1. SiCl₃OCH₃_ads → SiCl₂OCH₃_ads + Cl_ads on silicon-terminated TaSi₂(101̄2): r2SCAN+rVV10//rev-vdW-DF2 (remark: not checked against measurements) surface reaction energy ΔE, each adsorbate in its own cell -1.42 eV
2. hydroxyl-covered (0001) face of alpha-Al₂O₃ bearing 15.3 bridged OH groups per square nanometre, C atom (bonded to 3 H and C; one of 3 alike) of intact adsorbed InEt3, adsorbed at a surface density of 0.73 × 10¹⁴ per cm²: HSE06 ΔSCF on r2SCAN+rVV10 geometries (remark: its lab check passed, but had no case like this) C 1s XPS peak position on a binding-energy scale zeroed at the adsorbate-free surface's vacuum level and calibrated with one measured line 288.91 eV
3. Si(100)-(2×1), with one OH and one H on each dimer, and every OH on the same side of the row, C atom (in a molecule with no bond to the surface; bonded to 3 H and C; one of 2 alike) of intact adsorbed iPrOH, coverage 0.85 per nm²: r2SCAN on r2SCAN+rVV10 geometries initial-state Bader charge of C (no core hole) 0.07 e, Q_Bader of C (final state, incl. core-hole charge) -1.14 e, gain in QTAIM electron population of the adsorbate due to the core hole (exaggerates the charge transfer) 0.06, spread of the C 1s initial-state shifts across like atoms (highest minus lowest) 0.07 eV
4. vapor-phase conversion of RuCl₄ into RuH₂Cl₄ via H₂ oxidative addition: PW6B95-D3(BJ)//ωB97X-D3(BJ) (remark: the same calculation in ωB97M-V missed its lab check on activation energies; a ground state's spin is unsure; spin-contaminated; part of the path wasn't followed, so the barrier may be higher; a far lower saddle may exist) singlet TS enthalpy at 298 K with respect to the isolated reactants 106.3 kJ mol⁻¹
5. amorphous Rh35Si65, melt-quenched, atoms at rest: r2SCAN + Kubo-Greenwood on PBEsol geometries (remark: this method missed its lab check on glasses; such Si-rich glasses come out far too low; a learned potential made the glass) residual electrical resistivity 289 μΩ-cm
6. polar orthorhombic (Pca21) HfO₂ with Al on 6.25% of the cation sites and compensating vacancies on 1.56% of the O sites, (111) film with εxx = εyy = +1% in the film plane, one Hf₃₀Al₂O₆₃ SQS supercell, homogeneous reversal, former spacer layers carrying the polarization afterwards and former polar layers acting as spacers: r2SCAN+rVV10 (remark: not checked against measurements) ferroelectric switching energy barrier 61.2 meV per formula unit, ΔE(reversed − initial), same dopant site occupancy 25.4 meV per formula unit, spontaneous polarization Ps (half the switched charge along c) 42.2 μC/cm², out-of-plane Ps 24.3 μC/cm²
7. C₂H₂ adsorbed on OH-terminated amorphous SiO₂ (4.1 OH nm⁻²), molecular adsorbate, areal density 0.69 nm⁻²: r2SCAN+rVV10 (remark: one small patch, and a learned potential made the glass; the surface is metastable, as it has a lower form; at best metastable, as a reacted form is lower in r2SCAN+rVV10; some Bader basins are ill defined) total Bader charge summed over the adsorbate atoms, net of nuclear charge 0.04 e
8. reaction 1/2 [RhCl(CO)2]2(g) + 4 SiH2Cl2(g) → RhSi(s) + 3 SiHCl3(g) + 2 CO(g) + 5/2 H2(g): r2SCAN+rVV10//rev-vdW-DF2 (remark: this method missed its lab check, putting depositions too far uphill) reaction energy (electronic) -1.08 eV, ΔrG at 200 °C, pi = 1 bar for every gas -2.87 eV, ΔrG at 300 °C, pi = 1 bar for every gas -3.20 eV, ΔrG at 400 °C, pi = 1 bar for every gas -3.52 eV
9. Mo5Ge3C (space group P63/mcm), r2SCAN structure: HSE06 + Boltzmann transport with a constant mean free path (remark: the same calculation in r2SCAN missed its lab check; so anisotropic that a polycrystal's value can lie far from the mean) apparent carrier density 1/(e·abs(⟨RH⟩)) at 295 K 1.68 ×10²² cm⁻³, ratio of Hall mobility to mean free path (in nm) at 295 K 2.26 cm² V⁻¹ s⁻¹
10. β-Si₃N₄ (space group No. 176), Pb at the Si position: G0W0@r2SCAN + r2SCAN relaxation energies (remark: spin-orbit coupling matters here, and is left out; the host's gap may be too narrow; not converged with the cell's size; not checked against measurements) (0/−2) level relative to the valence band maximum 3.37 eV
11. free pair of neutral vanadium and thallium atoms, lowest electronic state found, relative to the separated-atom limit: scalar-relativistic r2SCAN (remark: not checked against measurements) pair potential V(r) at r = 0.7 Å 762.7 eV, pair potential V(r) at r = 0.8 Å 452.7 eV, pair potential V(r) at r = 0.9 Å 281.2 eV
12. monoclinic InGaZnO₄ (space group No. 10), W at the In position next to a native O interstitial, q = +1 defect on the In lattice site with d(In–O) = 2.17–2.23 Å (×6), Ga/Zn row-ordered model: DFT-r2SCAN Bader effective charge of an individual O atom at a distance of 1.0 Å from the defect center -1.11 e, O Bader charge averaged over 2 atoms of the type with the lower signed value among 2 types 1.9 Å from the defect center -1.17 e, Bader charge on a single O atom at 1.9 Å from the defect centre, the higher of 2 distinct values there -1.11 e, mean Bader charge per atom for 2 In atoms lying 2.6 Å from the defect center 1.90 e, mean Bader charge per atom for 3 O atoms lying 2.9 Å from the defect center -1.26 e, Bader effective charge of an individual Zn atom at a distance of 3.0 Å from the defect center 1.35 e